Computed values

crystal	case	method	remark	H-Cl distance at the transition state (a bond that the reaction forms) [Å]	N-H distance at the transition state (a bond that the reaction breaks) [Å]	In-Cl distance at the transition state (a bond that the reaction breaks) [Å]	lower bound on the transition state's imaginary frequency [cm-1]
otherwise adsorbate-free InN(10-10) surface	reaction NH3(g) + Cl* → NH2* + HCl(g) (exchange with a surface group; the molecule's H atom bonds to the surface group's Cl atom, and the rest of the molecule stays on the surface) at a surface In atom, neighbouring N site occupied by H, cell area 1.61 nm²	r2SCAN+rVV10	the saddle covers only part of the step; the saddle may be that of another motion	3.73	1.01	2.51	84